Formula; Space group; Case; Theory; Remark; Result
Ta5Mo2(100); I4/mmm; 4.8-Å-thick slab; DFT-HSE06; doubtful; electronic DOS in a window of about ±0.2 eV centered on the Fermi energy 0.703 states/eV per atom
Ti2BN; Cmcm; (100) surface, 6.2 Å film; DFT (LDA); -; electronic DOS in a window of about ±0.2 eV centered on the Fermi energy 0.595 states/eV per atom
BeZn3SeTe3; Cm; -; DFT-PBEsol; -; lowest zone-center optical phonon frequency (negative if imaginary) 41.24 cm⁻¹
MnFe2Al3; -; slab cut parallel to the (101) plane, ~8 Å thick ({310} of the parent cubic lattice), outermost Al replaced by In; PBEsol+DMFT; -; "largest lasting magnetic moment of any d shell in the paramagnetic regime 3.065 μB; largest instantaneous d-shell magnetic moment 3.314 μB"